r²SCAN gives CoSn-type RhPb (remark: the lattice has imaginary phonons at 295 K in one or more functionals) a lattice constant a of 5.7052 Å and a lattice constant c of 4.4605 Å. Experimentally, RhPb (P6/mmm) has a = 5.678, c = 4.428 Å (CoSn type, X-ray diffraction).